At the rev-vdW-DF2 level, TaGe₂Sb in P3m1, no. 156 shows a N(E) within ~0.4 eV of EF of 0.556 states/eV per atom.
According to WC, a sheet of Bi2Te2Se has a me* of 0.09 mₑ.